First-principles data

r2SCAN run on zincblende GaAs [F-43m], at the r2SCAN+D4 geometry (remark: of the electrons alone, at long wavelengths) finished: real part of the refractive index = 3.38, birefringence Δn = 0.000; vs experiment: refractive index 3.5 (near infrared)